DFT results

Within HSE06 on r²SCAN geometries, a Zn atom (bonded to 4 O; 2.53 Å from the defect) at interstitial H (charge +1; as a hydroxyl; nearest metals In at 2.4 Å, Zn at 2.4 Å, Zn at 2.5 Å, Zn at 2.6 Å and Zn at 2.7 Å) in amorphous In-Ga-Zn-O (In:Ga:Zn = 2:1:3) (remark: such values missed their lab check; a learned potential made the glass) is found to have a quadrupole coupling C_Q of ⁶⁷Zn of -11.1 MHz.